With DFT-r2SCAN, we obtain for LiGaSi₂O₆(001) surface (C2/c) (thickness t = 9.9 Å) a theoretical smallest direct gap of 2.910 eV.

With DFT (LDA), we obtain for beta-MgMoO₄ (remark: doubtful: it includes the strain energy of another functional's geometry) a formation energy of -2.6 eV/atom. When it is measured, the formation enthalpy is -329.9 kcal/mol (298 K).

Calculations on Ca₆AlFeO₂ (Fm-3m) with DFT-r2SCAN yield a density of states within about 0.4 eV of the Fermi level of 0.887 states/eV per atom, a spin polarisation near the Fermi level of -40.69 %, a largest spin moment on one atom of 2.888 μB and an energy of mixing from Ca3AlO and Ca3FeO in the Pm-3m structure of 10.60 meV/atom.

With DFT-r2SCAN, we obtain for a neutral aluminum vacancy defect (site 2 of 2) in Sc₄Al₃N₇ (C2/m) (simulation box of 42 atoms) a mean outward shift of the defect site's first shell of neighbours of 0.145 Å and a largest shift of a host atom of 0.196 Å.

With DFT-HSE06, we obtain for AlB2-type MgB₂(10-11) surface (P6/mmm) (thickness t = 8.5 Å) a density of states within about 0.2 eV of the Fermi level of 0.199 states/eV per atom.

Calculations on a neutral hydrogen interstitial in Mg₂Tl (P31m) (simulation box of 54 atoms) with DFT-PBEsol yield a density of states within about 0.4 eV of the Fermi level of 0.367 states/eV per atom.

Calculations on BaYAgIn (Imm2) with DFT-PBEsol yield a volume of 29 Å³/atom.

Calculations on a tungsten-for-tantalum substitution in ordered Ta₀.₅Nb₀.₅MoC (P3m1) (substituted fraction x = 1/4) with r²SCAN+D3(BJ) yield a substitution energy of 1.1 eV.

With r²SCAN+D4, we obtain for Cu₄Zn₄Al(110) surface (I4/mmm) (thickness t = 11.0 Å) (remark: doubtful: it includes the strain energy of another functional's geometry) a surface energy of 1.7 J/m2.

With optB88-vdW, we obtain for CaLaS₂ (P4/mmm) a density of states within about 0.2 eV of the Fermi level of 0.281 states/eV per atom and a mean Fermi velocity of 8.245 10⁵ m/s.

Calculations on a slab cut parallel to the (10-10) plane of Mg₃Y₃Ir₂Au (~13 Å thick, indexed on the ordered crystal's axes) with DFT-PBEsol yield a density of states within about 0.2 eV of the Fermi level of 0.641 states/eV per atom.

With SCAN+rVV10, we obtain for Ti₃Co (Cmcm) a density of states within about 0.4 eV of the Fermi level of 1.218 states/eV per atom.

Calculations on Sn₂Si₃GeSe₁₂ (P1) with DFT-r2SCAN yield a mean electron effective mass of 0.45 m_e.

With DFT-HSE06, we obtain for a neutral sulfur vacancy defect (site 2 of 4) in ordered W₀.₂₅Mo₀.₇₅STe (Cm) (simulation box of 24 atoms) a theoretical gap between filled and empty levels of 0.170 eV.

With DFT-r2SCAN, we obtain for a neutral tellurium vacancy defect (next to 3 Sb) in a sheet of ScSbSe₂Te (simulation box of 30 atoms) (remark: doubtful) an ionization energy of 5.0 eV.

Calculations on RuCo₂Al(110) surface (Fm-3m) (thickness t = 8.2 Å) with DFT-HSE06 (remark: doubtful: it includes the strain energy of another functional's geometry) yield a surface energy of 2.3 J/m2.

Calculations on ordered Si₀.₅Ge₀.₂₅Sn₀.₂₅(100) surface (P2/m) (20.0 Å film with H-terminated surfaces) with DFT-r2SCAN yield an ionization energy of 4.2 eV.

With DFT-r2SCAN, we obtain for Lu substituting for Ca in CaHfSiO5 (C2/c) (16.7% Lu) a lattice constant a of 6.748 Å, a lattice constant b of 8.881 Å, a lattice constant c of 7.369 Å, a mean distance from the doped site to its 5 nearest neighbours of 2.319 Å and a change in volume per atom of -0.191 %.

Calculations on Zr₃IrNi₂Zn₃ (P-62m) with SevenNet-l3i5 (machine-learned potential) yield a formation energy of -0.5 eV/atom.

Calculations on Hf₃PTe₃(010) surface (P2₁/m) (thickness t = 7.6 Å) with DFT-r2SCAN yield a work function of 4.1 eV.

Calculations on a tin-for-copper substitution in Cu₂SiS₃ (Cmc2₁) (substituted fraction x = 1/12) with DFT (LDA) yield a net spin moment of the cell of 0.926 μB and a largest spin moment on one atom of 0.258 μB.

With DFT-HSE06, we obtain for Mg4PbSe5 (Imm2) a theoretical widest gap near the Fermi level of 2.201 eV and a theoretical gap between filled and empty levels of 2.201 eV.

With DFT-PBEsol, we obtain for Sr₃Rh₄Zn₂ (C2/m) a volume of 22 Å³/atom.

Calculations on Ti₂V₂CN₃(11-20) surface (R-3m) (thickness t = 5.9 Å) with DFT-r2SCAN yield a mean distance to the nearest neighbour of 1.937 Å, a distance between the film's outermost nuclei of 4.567 Å and a shortest distance between two atoms of 1.870 Å.